We ran HSE on Zr3CN in No. 148 and found that its density of states within about 0.2 eV of the Fermi energy is 0.537 states/eV per atom.
Experimentally, unstrained Co0.25Ni0.75 (alloy, Fm-3m) has a saturation moment per atom of 0.89 μB. We ran HISS on CoNi3 in R-3m (+2.4% biaxial strain in the (0001) plane, other dimensions held) and found that its total magnetic moment per atom is 1.2 μ_B/atom.
We ran r²SCAN on NbPt2Al3 in No. 123 and found that its density of states within about 0.2 eV of the Fermi energy is 0.395 states/eV per atom, its directionally averaged bare plasma frequency is 4.362 eV, its intraband plasma frequency ωp (E ∥ ab) is 4.161 eV, its intraband plasma energy for polarisation parallel to the c axis is 4.738 eV, its bulk resistivity × MFP, directional mean is 15.19 10⁻¹⁶ Ω m² and its basal-plane ρλ is 15.16 10⁻¹⁶ Ω m².
We ran PET-MAD-S 1.6+D3(BJ) (machine-learned potential) on CaGeF6 in No. 225 and found that its formation energy from the elements is -3.3 eV/atom.